{"compound": "CH3CH2I on Cl/Rh(111) at an Cl precoverage of 6.0 atoms/nm²", "system": "periodic surface cell of 1.01 square nanometres", "method": "rev-vdW-DF2", "shortest I–Rh bond length between adsorbate and surface [Å]": 2.66, "max. C-H bond length (adsorbate) [Å]": 1.10, "d(C–C) in the adsorbate [Å]": 1.51, "r(C–I) within the adsorbate [Å]": 2.21}